{"formula": "Ta2Ca3O8", "sg": "Cmce", "xc": "DFT-r2SCAN", "heat of formation [eV atom⁻¹]": -3.24}
{"formula": "AuAgZr", "sg": "P-6m2", "xc": "DFT-r2SCAN", "heat of formation [eV atom⁻¹]": -0.33}
{"formula": "AuCaBaSb", "sg": "F-43m", "xc": "r2SCAN+rVV10", "heat of formation [eV atom⁻¹]": -1.00}
{"formula": "ZnRb2GeS4", "sg": "Fddd", "xc": "r2SCAN+rVV10", "heat of formation [eV atom⁻¹]": -1.07}
{"formula": "Ga2PtSc", "sg": "Cmcm", "xc": "DFT-r2SCAN", "heat of formation [eV atom⁻¹]": -0.95}
{"formula": "K3AuI2", "sg": "Immm", "xc": "r2SCAN+rVV10", "heat of formation [eV atom⁻¹]": -1.17}
{"formula": "In3NaI8", "sg": "C2/m", "xc": "r2SCAN+rVV10", "heat of formation [eV atom⁻¹]": -0.70}
{"formula": "FeCuCl4", "sg": "P-42c", "xc": "r2SCAN+U+rVV10", "heat of formation [eV atom⁻¹]": -0.90}
{"formula": "In4Sr4Ba5", "sg": "I4/m", "xc": "DFT-r2SCAN", "heat of formation [eV atom⁻¹]": -0.39}
{"formula": "Y2AgSi3", "sg": "Imm2", "xc": "DFT-r2SCAN", "heat of formation [eV atom⁻¹]": -0.66}
{"formula": "In3Pd2La2", "sg": "C2/m", "xc": "DFT-r2SCAN", "heat of formation [eV atom⁻¹]": -0.77}
{"formula": "Co2TbSi2", "sg": "I4/mmm", "xc": "DFT-r2SCAN", "heat of formation [eV atom⁻¹]": -0.77}
{"formula": "Au2Pd3Mn", "sg": "Cmmm", "xc": "DFT-r2SCAN", "heat of formation [eV atom⁻¹]": -0.32}
{"formula": "Ta3Se4", "sg": "C2/m", "xc": "DFT-r2SCAN", "heat of formation [eV atom⁻¹]": -0.76}
{"formula": "Ba4KSb3O", "sg": "I4/mcm", "xc": "r2SCAN+rVV10", "heat of formation [eV atom⁻¹]": -1.58}
{"formula": "Bi4In2YBa2", "sg": "C2/m", "xc": "r2SCAN+rVV10", "heat of formation [eV atom⁻¹]": -0.77}